* Sr3OTe2 in C2/c: r²SCAN+rVV10 calculated direct gap E_g^dir 2.84 eV, calculated SOC-corrected band gap 2.63 eV
* Li₃PaTe₄ in P2/c: r²SCAN+rVV10 calculated direct gap E_g^dir 1.02 eV, calculated SOC-corrected band gap 0.84 eV